DFT results

formula, space group, theory, remark, heat of formation [eV/atom]
strontium tungsten selenide Sr3WSe6, C2/m, LAK, doubtful: it includes the strain energy of another functional's geometry, -1.24
HfSi6C3Ge4, R3m, r2SCAN, -, 0.20